Si<sub>2</sub>GeP<sub>4</sub> (P2<sub>1</sub>/m, no. 11) | PBEsol | mean distance d<sub>avg</sub> of the 3 nearest atoms from the P site 2.285 angstrom
Na<sub>2</sub>TaNbP<sub>4</sub> (C2/m, no. 12) | PBE | mean distance d<sub>avg</sub> of the 3 nearest atoms from the P site 2.539 angstrom
As5P3O12 (P1) | PBE+D3(BJ) (remark: doubtful) | mean distance d<sub>avg</sub> of the 3 nearest atoms from the P site 1.648 angstrom